First-principles data

formula  symmetry  case  theory  result
orthorhombic Y$_3$Al  Cmcm  face: (0 1 0), element: Al  r2SCAN  (010) surface energy (lowest-energy termination) 0.94 J/m^2
SrLa3Cu2N4  Amm2  face: (0 1 0)  r2SCAN  (010) surface energy (lowest-energy termination) 0.75 J/m^2; work function of the most stable (010) termination 1.88 eV
orthorhombic BaNi$_5$Ga$_3$  Pmma  face: (0 1 0)  r2SCAN  (010) surface energy (lowest-energy termination) 0.15 J/m^2; work function of the most stable (010) termination 2.25 eV